Simulation summary

Al4P2AsSb (R3m) (at 8 GPa) was studied in PBEsol, where its average volume per atom equals 21.0 Å³ per atom.
AsFS2Se3 (P1, triclinic) was studied in r²SCAN+D3(BJ), where its K0 equals 14 GPa.
Within HSE06, In2SeTe (P4mm, tetragonal) is found to have an elastic constant C13 of 23.43 GPa, an elastic constant C33 of 35.51 GPa, an elastic constant C44 of 9.13 GPa, a ν (Hill average) of 0.309, a polycrystalline longitudinal elastic wave velocity vl of 3.089 km/s and a polycrystalline transverse sound velocity of 1.625 km/s.
Au2BrI (P42cm, tetragonal) was studied in MS2 (remark: doubtful: it includes the strain energy of another functional's geometry), where its heat of formation equals -0.05 eV per atom.
Within r2SCAN, CaCd5As4 (P-3m1) is found to have a density ρ of 6.313 g/cc, an average nearest-neighbour interatomic distance of 2.775 Å, a unit-cell edge length a of 4.378 Å, a unit-cell parameter c of 14.29 Å and an avg. 1NN shell distance (Cd site) of 2.814 Å.
Within PET-OMat-S (machine-learned potential), Ti4GaGeN2 (P-6m2) is found to have an elastic constant C44 of 115.9 GPa, a ν (Hill average) of 0.252, a polycrystalline longitudinal elastic wave velocity vl of 6.892 km/s, a polycrystalline transverse sound velocity of 3.969 km/s and a Debye temperature from elastic constants of 557.3 K.
Within HSE06, Cd5S4Te (I-4m2, tetragonal) is found to have a heat of formation of -0.73 eV per atom.
CdPS2Se (C2/m, monoclinic) was studied in PET-OMAD-S+D3(BJ) (machine-learned potential), where its heat of formation equals -0.42 eV per atom.
Within r²SCAN+D3(BJ), InSnSb (P63mc) is found to have an average volume per atom of 29.2 Å³ per atom.
LiRh2Ti (P4/mmm, tetragonal) (with the lattice vectors of TiRh2Zn) was studied in r2SCAN, where its electronic DOS in a window of about ±0.2 eV centered on the Fermi energy equals 0.423 states/eV per atom, its average electron speed at the Fermi level equals 5.690 10⁵ m/s, its Drude plasma energy ħω_p averaged over directions equals 5.479 eV, its in-plane Drude plasma frequency equals 5.434 eV, its bare c-axis plasma frequency ωp,c equals 5.566 eV and its (ρλ)_avg over directions equals 10.73 10⁻¹⁶ Ω m².
silver lanthanum double molybdate (LaAgMo2O8) (I-4, tetragonal) was studied in DD-PBE0+SOC, where its calculated energy gap equals 4.76 eV.
Ca2Al2O5 (Fmmm) was studied in r2SCAN, where its average volume per atom equals 11.4 Å³ per atom.
Al7PAs4Sb2 (R3m) was studied in r2SCAN (remark: without LO-TO splitting), where its maximum zone-center phonon frequency (no LO-TO splitting) equals 438 cm⁻¹.
AuGa3Sc3Si2 (P-62m, hexagonal) was studied in r2SCAN, where its calculated energy gap equals 0.00 eV.
BeCu2S3SeSn (P1, triclinic) was studied in SevenNet-0 (machine-learned potential), where its heat of formation equals -0.50 eV per atom.
Hg2Mg3S5 (R3m, rhombohedral) was studied in r²SCAN+D4, where its average electron effective mass equals 0.18 mₑ.
Be4CdS2Se3 (Imm2, orthorhombic) was studied in r2SCAN, where its average electron effective mass equals 0.45 mₑ.
Al2BaMgPd2 (P-3m1, trigonal) was studied in PBEsol, where its electronic DOS in a window of about ±0.2 eV centered on the Fermi energy equals 0.590 states/eV per atom.
HfO8P2Sr (P-3m1, trigonal) was studied in r2SCAN, where its density ρ equals 4.529 g/cc, its average nearest-neighbour interatomic distance equals 1.671 Å, its unit-cell edge length a equals 5.229 Å, its unit-cell parameter c equals 7.061 Å and its ⟨d⟩ from the P site to its 4 NNs equals 1.534 Å.
AsBiO6Sr (P312, trigonal) was studied in PBEsol, where its heat of formation equals -1.62 eV per atom.
Within r²SCAN+D3(BJ), MgTaVO2F8 (Cm) is found to have an average volume per atom of 14.7 Å³ per atom.
Within PBEsol, SrAgZn2Sn (Imm2) is found to have an electronic DOS in a window of about ±0.2 eV centered on the Fermi energy of 0.453 states/eV per atom, a Voigt–Reuss–Hill shear modulus of 23.81 GPa, an isotropic Young's modulus in the Voigt–Reuss–Hill (VRH) scheme of 62.88 GPa, a Drude plasma energy ħω_p averaged over directions of 5.703 eV, a (ρλ)_avg over directions of 12.32 10⁻¹⁶ Ω m² and a ν (Hill average) of 0.321.
PdCuIn2 (P4/mmm) was studied in HSE06, where its electronic DOS in a window of about ±0.2 eV centered on the Fermi energy equals 0.239 states/eV per atom and its average electron speed at the Fermi level equals 10.73 10⁵ m/s.
Within optB88-vdW, CdI2-type tin(IV) selenide is found to have a calculated direct band gap of 1.012 eV. In experiments on it, the smallest direct gap is 1.62 eV (CdI2 type, single crystal, 300 K, forbidden direct transitions, optical absorption edge).